{"compound": "La1 Rh1 Sr2", "space_group": "No. 8", "system": "neutral V_Rh defect, 36-atom cell, from the pure elements", "method": "PBEsol", "remark": "doubtful: it relaxed to a cell whose proportions differ from the given one's by over 8%", "formation enthalpy [eV]": 0.85}
{"compound": "ordered Hg0.25Mg0.625Cd0.125Te", "space_group": "No. 6", "method": "PBEsol", "average bond length from Cd to its 4 closest atoms [Å]": 2.819, "average bond length from Mg to its 4 closest atoms [Å]": 2.790}
{"compound": "V2MnPd6", "space_group": "C2/m", "method": "vdW-DF-C09", "remark": "doubtful", "electronic density of states near the Fermi level (within about 0.2 eV) [states/eV per atom]": 0.971, "electron spin polarization in an energy window around EF [%]": -24.55, "maximum spin magnetic moment on a single atom [Bohr magnetons]": 3.571}
{"compound": "W3MoS2Se6", "space_group": "P-6m2", "system": "neutral S interstitial, 36-atom cell", "method": "TPSSh", "calculated largest Eg near the Fermi energy [eV]": 0.898, "calculated occupied-unoccupied gap [eV]": 0.898}
{"compound": "ordered Zr0.6Ti0.4N", "space_group": "No. 71", "system": "(010) surface, 8.9 Å film", "method": "LDA", "work function φ [eV]": 2.80}
{"compound": "Cu1 Ga1 O4 Pd1", "space_group": "No. 74", "system": "Sn_Pd defect, 1 in 4", "method": "CAM-B3LYP", "calculated largest Eg near the Fermi energy [eV]": 3.895, "calculated occupied-unoccupied gap [eV]": 3.895}
{"compound": "Au1 In6 Pd5", "space_group": "No. 10", "system": "(001) surface, 7.0 Å film", "method": "HSEsol", "remark": "doubtful", "electronic density of states near the Fermi level (within about 0.2 eV) [states/eV per atom]": 0.409}
{"compound": "CuPSe", "space_group": "Pnma", "system": "(001) surface, 10.7 Å film", "method": "HSE06", "calculated bandgap [eV]": 0.00}
{"compound": "Al3 Cu1 Fe3 Mn1", "space_group": "No. 44", "method": "PBEsol", "magnetic moment [μB per atom]": 0.48}
{"compound": "Au1 C2 Cr4 Ge1", "space_group": "No. 187", "system": "Co_Cr defect (site 2 of 2), 1 in 16", "method": "PET-OMat-S (machine-learned potential)", "substitutional energy [eV]": 0.48}
{"compound": "ordered Cd0.2Hg0.8Se0.4Te0.6", "space_group": "No. 160", "system": "(11-20) surface, 4.5 Å film", "method": "r²SCAN", "IP [eV]": 5.42}
{"compound": "ordered Ba2CdAs0.5P1.5", "space_group": "No. 8", "method": "PET-OMat-S (machine-learned potential)", "shear modulus (VRH average) [GPa]": 14.98, "Hill Young's modulus EH [GPa]": 39.80, "maximum phonon frequency at Γ (simulation cell) [cm-1]": 242.3, "Ba2CdAs2–Ba2CdP2 mixing energy (Ibam endmembers as reference) [meV/atom]": 1.258, "VRH Poisson's ratio": 0.328, "polycrystalline longitudinal elastic wave velocity vl [km s⁻¹]": 3.458}
{"compound": "A15 V3Sn", "space_group": "Pm-3n", "system": "In substituting for V, 1 in 24", "method": "HSE06", "remark": "doubtful: the cell isn't fully relaxed", "substitutional energy [eV]": 0.85}
{"compound": "Ba1 H3 N3 Sr5", "space_group": "No. 157", "method": "PBEsol", "orientationally averaged electronic relative permittivity εr,∞": 6.527, "orientationally averaged refractive index in the long-wavelength limit": 2.555}
{"compound": "Sc2BiSe", "space_group": "R3m", "method": "PET-OMAD-S (machine-learned potential)", "C44 [GPa]": 53.90, "VRH Poisson's ratio": 0.313, "polycrystalline longitudinal elastic wave velocity vl [km s⁻¹]": 4.085, "polycrystalline shear wave velocity [km s⁻¹]": 2.131, "elastic Debye temperature θD [K]": 250.8}
{"compound": "ordered Ag2Te0.5Se1.5S", "space_group": "No. 8", "method": "r²SCAN", "remark": "doubtful: the cell and its end members may not have kept one structure", "Ag4TeSe5–Ag4TeS5 mixing energy (I4/m endmembers as reference) [meV/atom]": 2.885}